amorphous In2O3 (a-In2O3), O vacancy (charge +1) by LAK on r2SCAN geometries (remark: not checked against measurements; a learned potential made the glass; such forms are almost never the stable ones; most sites may ionize in a larger cell) => total In, Ga and H hyperfine broadening of the ESR signal (1σ), average of 6 sites 275.5 mT, narrowest overall EPR linewidth (standard deviation) from In, Ga and H hyperfine interactions across 6 sites 200.8 mT, largest overall EPR linewidth (standard deviation) from In, Ga and H hyperfine interactions across 6 sites 372.9 mT, SD (1σ) of the rms width of the whole EPR hyperfine pattern (In, Ga and H nuclei, 6 sites) 71.0 mT
InGaZnO4 (amorphous, low density, 5.53 g/cm³), O vacancy (charge +1; the missing O was bonded to 1 In and 2 Ga; nearest metals Ga at 1.7 Å, In at 1.8 Å, Ga at 2.5 Å, Zn at 3.4 Å and In at 3.4 Å) by LAK on r2SCAN geometries (remark: not checked against measurements; a learned potential made the glass; this form is never the stable one in HSE06) => rms EPR linewidth ΔB_rms (whole pattern, In, Ga and H hyperfine structure) 126.5 mT, overall ESR hyperfine broadening from In, Ga and H nuclei (standard deviation σ, single dominant nucleus excluded) 49.8 mT, normalized participation ratio of the spin density (~170-atom cell) 0.051